Computed values

r²SCAN run on wurtzite GaAs, element: H finished: computed band gap once filled with H = 1.20 eV